Calculated properties

HSE06 hybrid DFT run on baddeleyite (ZrO2), Cl-Nb pair (ClO–NbZr), charge 0, spin 1, on the O site with 3 Zr at a mean 2.09 Å, about C1 symmetry, nucleus: Zr with 6 O at 2.04 to 2.26 Å and 1 Cl at 2.62 Å, 3.6 Å from the atom with the most spin (remark: hardly checked against measurements for such a metal; the isotropic part lacks core polarization) finished: axial ⁹¹Zr hyperfine coupling b (A∥ = a + 2b) = -0.45 MHz
PBEsol on HSE06 geometries run on ordered Hf0.5Zr0.5O2 in #7, W-vacancy pair (WHf–VZr), polar orthorhombic phase, Hf and Zr in alternate (001) planes, charge -1, spin 1/2, about C1 symmetry, nucleus: Zr with 7 O at 2.00 to 2.29 Å, 2.13 Å from the atom with the most spin (remark: this charge is never the stable one; the isotropic part lacks core polarization) finished: axial ⁹¹Zr hyperfine coupling b (A∥ = a + 2b) = -1.60 MHz